| Crystal | Space group | Case | Functional | Force from third-order IFCs as % of that from second-order IFCs at classical thermal displacements | 4ph percentage of the scattering rate of heat-carrying modes | Percent of lattice heat conduction due to interband phonon tunneling |
|---|---|---|---|---|---|---|
| orthorhombic CuGeO3 | Pmma | at 300 K | r2SCAN+rVV10 | 16 | 15 | 2 |
| AlPtBiO₆ | P3̄1c | at 600 K | DFT (r2SCAN) | 20 | 5 | 5 |